Computed values

Q: What does r2SCAN+rVV10 give for the reaction O-H* + SiMe2(nBu)(NMe2) → O-SiMe2(nBu)* + HNMe2 (SiMe2(nBu)(NMe2) = butyl(dimethylamino)dimethylsilane) on methylated amorphous SiO2 (a model of SiOCH), with 2.8 Si-CH3 and 1.4 OH per nm² (1.45 nm² cell) (remark: one patch of a glass that a learned potential made; the slab may have a lower form)?
A: The d_Si-O (new bond, product state) is 1.65 angstrom.

Task: estimate the r2SCAN+rVV10 result for the etch step (*Si)2(*SiH)SiF + H2O(g) → (*Si)(*SiH)SiF(OH) + *SiH (H2O breaking the Si-Si back bond) on Si(100)-(2×1), with one H on each dimer atom (1.18 nm² cell).
Answer: r(Si–O) for the newly formed bond, product 1.65 angstrom and r(Si–H) for the newly formed bond, product 1.49 angstrom